{"formula": "bare β-Si3N4(0001)", "case": "F atom (bonded to C; F-C 1.39 Å; one of 3 alike) of intact adsorbed hexafluorobutadiene, coverage 0.67 per nm²", "xc": "r2SCAN ΔSCF on r2SCAN+rVV10 geometries", "remark": "its lab check passed, but had no case like this; the surface is metastable, as it has a lower form; at best metastable, as a reacted form is lower", "core-level F 1s binding energy (from the vacuum level of the adsorbate-free surface, calibrated to one measured line) [eV]": 692.11}
{"formula": "aminated monoclinic HfO2(001), with 3.8 bridging NH2 and 3.8 bridging OH per nm²", "case": "F atom (bonded to N of the surface) of reacted F2 (split into F (on N) and F (on Hf)), coverage 0.95 per nm²", "xc": "PBEsol ΔSCF on r2SCAN+rVV10 geometries", "remark": "its lab check passed, but had no case like this; the surface is metastable, as it has a lower form; other products may be lower; less sure, as electrons probably drifted into a level that the hole pulls down", "core-level F 1s binding energy (from the vacuum level of the adsorbate-free surface, calibrated to one measured line) [eV]": 691.42}
{"formula": "Si0.5Ge0.5(100)-p(2×2) (clean, asymmetric-dimer model)", "case": "F atom (bonded to Si of the surface; F-surface Si 1.61 Å) of reacted ClF3 (split into Cl (on Ge) and 3 × F (on Si)), surface coverage 0.82 nm⁻²", "xc": "HSE06 ΔSCF on r2SCAN+rVV10 geometries", "remark": "one random arrangement of the alloy; other products may be lower", "core-level F 1s binding energy (from the vacuum level of the adsorbate-free surface, calibrated to one measured line) [eV]": 689.72}